DFT results

gaseous Cu(OtBu), name: (tert-butoxo)copper / B2GP-PLYP-D3(BJ)//ωB97X-D3(BJ) (remark: not checked against measurements) / vertical ionization energy 8.43 eV / adiabatic ionisation potential (AIP) 8.22 eV / EA (vertical) 0.99 eV / adiabatic electron affinity E_ea 1.05 eV / vertical detachment energy of the anion 1.18 eV